Calculated properties

compound, space group, theory, magnetic moment [μB/atom]
PdTlNaF6, "R3, no. 146", r2SCAN meta-GGA, 0.00